Calculated properties

optPBE-vdW gives Zn₃LaSi [I4mm] a N(E) within ~0.4 eV of EF of 0.309 states/eV per atom.
DFT (PBEsol) predicts that the (100) La₅PSe₄ surface [I4/mmm] (8.5 Å film) has a γ_surf of 1.07 J m-2.
r2SCAN+SOC predicts that BiY₄Mg₃ [R3̄m] has a N(E) within ~0.2 eV of EF of 0.707 states/eV per atom.
HISS predicts that α-ThCl₄ has a computed minimum direct energy gap of 6.204 eV.
DFT (PBEsol) predicts that Al₄Ag₃CuPt₂Rh₂Ti₄ [I4̄2m] has a N(E) within ~0.4 eV of EF of 0.593 states/eV per atom and an alloy formation enthalpy from the P4̄m2 parent compounds Ti₂RhPtCu₂Al₂ and Ti₂RhPtAg₂Al₂ of 4.359 meV per atom.
DFT (PBEsol) gives the (11-20) surface of VO [R-3m] (7.9 Å film) a net magnetization of 0.26 μ_B/atom.
DFT (r2SCAN) predicts that Co₃Ta [I4/mmm] has an E_f of -0.01 eV/atom.
DFT (PBEsol) gives the (110) AgTeI surface [C2/m] (11.7 Å film) a computed bandgap energy of 0.00 eV.
DFT (PBEsol) gives the point defect Fᵢ⁰ in IrMgRbCl₆ [P312] (27-atom cell, from the pure elements) a defect formation energy of -1.40 eV.
MS1 gives the (101̄0) Zn₄La₃Mg surface [R3̄m] (7.3 Å film) a computed bandgap energy of 0.00 eV.
WC gives the (112̄0) Al₃NiPt surface [P3m1] (8.2 Å film) a N(E) within ~0.2 eV of EF of 0.374 states/eV per atom.
HSE12s predicts that Zn substituting for Pt (4-fold site) in Pt2Si [P31m] (1 in 18) has a N(E) within ~0.4 eV of EF of 0.102 states/eV per atom.